Simulation summary

Crystal & Symmetry & Case & Method & Remark & Result \\
\hline
F/a-SiO2 at 4.1 F atoms nm⁻² & - & surface O atom (bonded to 2 Si, and to Mo of the adsorbate; 2.0 Å below the adsorbate-free surface's top heavy atom) beside reacted Mo(NMe2)4 (inserted into a surface Si-O bond), at a coverage of 0.69/nm² & r2SCAN on r2SCAN+rVV10 geometries & one small patch, and a learned potential made the glass; the surface is metastable, as it has a lower form; other products may be lower & Bader charge on O in the ground state -1.62 e; Bader charge of O with the core hole (hole charge included) -0.94 e \\
A-lanthanum oxide & - & Si_La–V_O, charge +1, on the O site with 4 La at 2.37 to 2.45 Å, atom: O with 1 Si at 1.74 Å and 3 La at 2.39 to 2.41 Å, 1.7 Å from the defect & r2SCAN & - & ground-state Bader charge of O -1.53 e; change in O Bader charge relative to the perfect crystal -0.17 e \\
hydroxyl-covered monoclinic ZrO2(-111) with a bridging OH density of 4.5 × 10¹⁴ cm⁻² & - & O atom (bonded to C and Si; one of 3 alike) of intact adsorbed (3-aminopropyl)triethoxysilane, at a coverage of 0.75/nm² & r2SCAN on r2SCAN+rVV10 geometries & a bond of the surface opens & Bader charge on O in the ground state -1.39 e; Bader charge of O with the core hole (hole charge included) -0.79 e; adsorbate Bader electron gain in the core-hole state (overstates charge transfer) 0.08; max–min spread in initial-state O 1s chemical shifts among like atoms 0.21 eV \\
sapphire (alumina) & - & F_O–La_Al, in the q = -1 charge state & r2SCAN & - & Bader charge of one O atom 2.8 Å from the defect center -1.59 e; Bader charge of one O atom 2.9 Å from the defect center -1.66 e; Bader charge of one Al atom 2.9 Å from the defect center 2.52 e; Bader charge of one O atom 3.0 Å from the defect center -1.69 e; Bader charge of one O atom 3.1 Å from the defect center -1.67 e; Bader charge of one O atom 3.2 Å from the defect center -1.59 e \\
HfZrO4 & Pc & Mg on Hf's site next to Ti on Hf's site, polar orthorhombic phase, Hf and Zr in alternate (001) planes, charge -2 & r2SCAN & - & Bader charge of one O atom 4.1 Å from the defect center -1.32 e \\
monoclinic HfO2 & P21/c & Al on Hf's site next to S on O's site, charge -1, on the O site with 4 Hf at 2.14 to 2.25 Å & r2SCAN & - & Bader charge of one O atom 2.1 Å from the defect center -1.39 e; Bader charge of one O atom 2.3 Å from the defect center -1.43 e; Bader charge of one O atom 2.4 Å from the defect center -1.45 e; Bader charge of one O atom 2.5 Å from the defect center -1.31 e; Bader charge of one O atom 2.6 Å from the defect center -1.29 e; Bader charge of one O atom 2.9 Å from the defect center -1.41 e \\
β-gallium oxide & - & Ca_Ga–Ga_i, charge state 0, at the Ga site coordinated by 6 O at 1.94–2.07 Å & r2SCAN & - & Bader charge of one O atom 1.1 Å from the defect center -1.34 e; Bader charge of one Ga atom 1.8 Å from the defect center 1.40 e; Bader charge of one O atom 1.9 Å from the defect center -1.30 e; Bader charge of one Ga atom 2.5 Å from the defect center 1.88 e; Bader charge of one O atom 2.6 Å from the defect center -1.33 e; Bader charge of one Ga atom 2.6 Å from the defect center 1.89 e \\
hydroxylated (0001) surface of wurtzite ZnO with 5.6 bridging OH groups per nm² & - & surface O atom (bonded to Zn, and to Cl of the adsorbate; 0.7 Å above the adsorbate-free surface's top heavy atom) beside reacted ClF3 (split into ClF2 (on O and Zn) and F (on Zn)), at a coverage of 0.92/nm² & r2SCAN on r2SCAN+rVV10 geometries & the slab has an unscreened polarization field; other products may be lower & Bader charge on O in the ground state -0.82 e \\